crystal  symmetry  system  functional  remark  result
Sr2Bi2O5  P-3  -  r2SCAN+rVV10  -  enthalpy of formation -2.06 eV/atom
TbZr2Te4  C2/m  (001) surface  PET-MAD, on structures that it relaxed and DFT didn't  on (001), next to Tb  co-adsorption energy of neighbouring NH₃ fragments from a machine-learning interatomic potential at its own optimised geometries -1.19 eV
orthorhombic La₄PoTe₅  Pmc2₁  -  HSE06  -  calculated smallest direct gap 0.54 eV
KNaSr2Ti2Ta2N8  P4/nmm  -  r²SCAN  -  area-averaged γ of the equilibrium crystal shape (ECS) 0.60 J/m2; Wulff area fraction of the main facet family 67 %; equilibrium morphology flatness 3.81; elongation of the crystal's equilibrium form 1; equilibrium crystal shape (ECS) sphericity Ψ 0.67; formation energy ΔEf for a 5 nm crystallite -1.196 eV/atom
GaSi2As  R3m  neutral Ga vacancy  r2SCAN+rVV10  -  net moment change per monovacancy (ΔM_vac) 0.13 μ_B
orthorhombic sodium metagermanate (Na₂GeO₃)  Cmc2₁  -  r²SCAN  -  net magnetization 0.00 μB/atom
Bi2OSe2  P4/nmm  -  r2SCAN+D4  -  ρ_calc 8.20 g/cm^3; energy above the lowest-energy combination of other phases 30 meV atom⁻¹
RuPt4  R-3m  -  r²SCAN  -  ρ_calc 19.58 g/cm^3; atomization energy per atom 5.80 eV/atom; electronic density of states at the Fermi level N(EF) 1.381 per eV per atom
Ca6Zn15Sb14  P3  no spin  HSEsol  -  calculated smallest direct gap 0.49 eV; ρ_calc 5.60 g/cm^3
(0001) trigonal bismuth hafnium nitride Bi₂Hf₅N₄ surface  P3̄m1  -  r2SCAN+rVV10  -  vacuum work function 3.80 eV
CaRhO3  Pnma  -  r²SCAN  the magnetic order is undecided  net magnetization 0.00 μB/atom
cubic beryllium tungstate (BeWO₄)  F4̄3m  neutral vacant W site (Va(W))  r²SCAN  -  net moment change per monovacancy (ΔM_vac) 0.00 μ_B
hexagonal samarium beryllium aluminum oxide Sm₃BeAlO₇  P6₃  -  r²SCAN  -  elastic shear modulus 74 GPa; Young's modulus 185 GPa
H2Si2C2O  P-3m1  -  HSE06  -  calculated band-gap energy 4.68 eV
rhombohedral indium telluride In₃Te₄  R3̄m  -  r2SCAN+rVV10  -  energy of exfoliation 18.3 meV/Å²; exfoliation energy without dispersion correction 3.9 meV/Å²
LaCu16Ga8Al7Te32  P-4  (101) surface  r²SCAN  -  specific surface energy 0.39 J/m2
monoclinic yttrium bismuth sulfide Y₂Bi₄S₉  C2/m  -  r2SCAN+rVV10  -  atomic volume 26.0 A^3/atom
HgBeS2  I-42d  -  r²SCAN  -  ρ_calc 5.92 g/cm^3; energy above the lowest-energy combination of other phases 45 meV atom⁻¹; atomization energy per atom 3.23 eV/atom
(0001) trigonal LiGe₆(BF₄)N₆F₆ surface  P3̄  atoms: as cut  r2SCAN+rVV10  -  ionisation potential from a semi-local functional 10.59 eV; E_vac − E_CBM (semilocal DFT) 9.69 eV
Pr(SeH)Se  P63/m  -  r²SCAN  -  enthalpy of formation -1.37 eV/atom
tetragonal NaCo₈Al₆Bi₂ intermetallic  P4/mmm  (001) face  r²SCAN  -  vacuum work function 3.07 eV
La2OTe2  Pmmn  -  r²SCAN  -  atomic volume 28.8 A^3/atom
tetragonal Na₂CdSiSe₄  I4̄  -  HSE06+D3  -  net magnetization 0.00 μB/atom
rhombohedral barium beryllium oxide Ba₃BeO₄  R3̄c  -  r²SCAN  -  ρ_calc 5.72 g/cm^3; energy above the lowest-energy combination of other phases -18 meV atom⁻¹; atomization energy per atom 5.52 eV/atom